Calculated properties

Formula & Symmetry & Functional & ΔHf [eV per atom] \\
\hline
GePb3C3Sn & R3m, no. 160 & PET-OMAD-S (machine-learned potential) & 1.11 \\